| compound | space group | case | theory | remark | result |
|---|---|---|---|---|---|
| Al1 B1 Cu2 Se4 | I-4 | - | r²SCAN | - | rms atomic displacement of copper per Cartesian direction at 298 K 0.117 Å; rms atomic displacement of aluminum per Cartesian direction at 298 K 0.089 Å; rms atomic displacement of boron per Cartesian direction at 298 K 0.087 Å; rms atomic displacement of selenium per Cartesian direction at 298 K 0.084 Å |
| Ga1 O6 Sc3 | Cmc21 | at 300 K | r²SCAN | - | a-axis κ_ph within one 100 nm crystallite 3.7 W m⁻¹ K⁻¹; κ_L along b in a single 100 nm grain 2.7 W m⁻¹ K⁻¹; intragrain lattice thermal conductivity along c for a grain size of 100 nm 4.1 W m⁻¹ K⁻¹ |
| MgCdSeS | R3m | - | r2SCAN+rVV10 and r2SCAN | - | 11 component of the elastic stiffness tensor in Voigt notation 84.1 GPa; 12 component of the elastic stiffness tensor in Voigt notation 44.0 GPa; 13 component of the elastic stiffness tensor in Voigt notation 39.0 GPa; 33 component of the elastic stiffness tensor in Voigt notation 91.5 GPa; 44 component of the elastic stiffness tensor in Voigt notation 14.3 GPa; 14 component of the elastic stiffness tensor in Voigt notation -7.6 GPa |
| Mo1 Nb1 O4 | Cmmm | - | r2SCAN+U | has imaginary modes | lowest phonon frequency ω_min (imaginary shown as negative) -144 cm-1; phonon cutoff frequency 788 cm-1; highest LO phonon frequency at Γ 782 cm-1 |
| PdF3 | P321 | - | r²SCAN | - | average frequency weighted by the Pd partial VDOS 215 cm-1; average frequency weighted by the F partial VDOS 268 cm-1 |
| Y2Ag2TeSe3 | Cm | holes | r2SCAN + spin-orbit coupling | - | highest power factor normalised by the relaxation time at 300 K with a Seebeck coefficient of magnitude no less than 100 microvolts per K 2.6 ×10¹⁰ W/(m K² s); highest power factor normalised by the relaxation time at 600 K with a Seebeck coefficient of magnitude no less than 100 microvolts per K 7.5 ×10¹⁰ W/(m K² s) |
| ordered Sr0.25Ca0.75Te | Cmmm | - | r2SCAN+rVV10 | - | rms atomic displacement of strontium per Cartesian direction at 0 K 0.044 Å; rms atomic displacement of calcium per Cartesian direction at 0 K 0.055 Å; rms atomic displacement of tellurium per Cartesian direction at 0 K 0.040 Å |
| wurtz-kesterite Ag2CdSnS4 | - | - | r2SCAN+rVV10 and r2SCAN | - | 11 component of the elastic stiffness tensor in Voigt notation 91.8 GPa; 12 component of the elastic stiffness tensor in Voigt notation 49.3 GPa; 13 component of the elastic stiffness tensor in Voigt notation 46.6 GPa; 22 component of the elastic stiffness tensor in Voigt notation 75.9 GPa; 23 component of the elastic stiffness tensor in Voigt notation 51.4 GPa; 33 component of the elastic stiffness tensor in Voigt notation 73.8 GPa |